Rb2VSe5(001) (C2), d_slab = 4.9 Å by GGA-PBEsol (remark: not the ground state) => ionization potential 3.6 eV
La2GeS5(100) (Pbam), d_slab = 3.9 Å by r²SCAN => surface energy 0.6 J/m2